Simulation summary

compound, system, theory, remark, result
single-silanol-terminated (101) surface of α-cristobalite SiO2 with a hydroxyl density of 4.9 nm⁻², "etch step (*O)3Si(OCH3) + H2O(g) → (*O)3Si(OH) + CH3OH(g) (H2O replacing OCH3), 1.63 nm² cell", r2SCAN+rVV10, -, "position of the slab's highest filled level prior to reaction, with the vacuum level set to zero -7.68 eV; slab conduction band minimum (CBM) including surface states, relative to vacuum, before reaction -1.42 eV; transition-state shift in the cell's outward dipole moment, referenced to the surface before the step 0.35 e Å"
WO2(CH3)Cl* → WO2Cl* + CH3* on W(110), -, r2SCAN+rVV10//rev-vdW-DF2, this method puts whole depositions too far uphill, ΔE_rxn (species adsorbed separately) -0.63 eV